Calculated properties

trigonal YScInN3 (yttrium scandium indium nitride) (space group P3m1, #156) by GGA-PBEsol => atomic volume 13 A^3/atom
trigonal PbCdSe2 (lead cadmium selenide) (space group P3m1, #156) by DFT-LDA => hole effective mass (harmonic mean over directions) 0.834 m0